## phosphorus oxynitride (PON) (space group #46), (110) facet
r2SCAN results
IP: 8.60 eV

## AgGaSi2P4 (space group I-42m)
HSE06+D3 results
E_form: -0.19 eV per atom